First-principles data

Crystal & Symmetry & Case & Method & Remark & Result \\
\hline
BaCd$_2$O$_3$ & P$\bar{3}$m1, No. 164 & - & r2SCAN & without LO-TO splitting & highest-frequency Γ mode without LO–TO splitting 449 1/cm \\
AgBS$_2$ & I$\bar{4}$2d, No. 122 & -1% biaxial strain in the (001) plane & HSE06 & - & computed band gap 3.00 eV \\
Sc$_4$CB & P2/m, No. 10 & - & r2SCAN & - & ΔE$_f$ -0.34 eV per atom \\
MnCoPtNi & Pmmm, No. 47 & +1.5% biaxial strain in the (001) plane & HSE06 & - & density of states N(E) averaged over approximately E$_F$ ± 0.2 eV 0.264 states/eV per atom; spin polarization near the Fermi level -36.38 %; largest atomic spin magnetic moment 4.234 μB; E(ε) − E(0) 2.944 meV per atom; mean in-plane stress (negative in compression) 2.218 GPa \\
Cs$_4$Cu$_2$AuAg & Pmm2, No. 25 & - & PBEsol & doubtful: the cell and its end members may not have kept one structure & mixing energy relative to Cs$_4$Au$_3$Ag and Cs$_4$Cu$_3$Ag in the Pmm2 structure -15.93 meV per atom \\
PdAuO$_2$ & P2/m, No. 10 & - & r2SCAN & - & volume per atom 13.8 Å3/atom \\
NaCu$_3$Se$_2$ & P$\bar{3}$m1, No. 164 & - & PBEsol & without LO-TO splitting & highest-frequency Γ mode without LO–TO splitting 347 1/cm \\
CaY2Cu & P4/mmm & - & PBEsol & - & ρ(300 K) 83.0 micro-ohm cm \\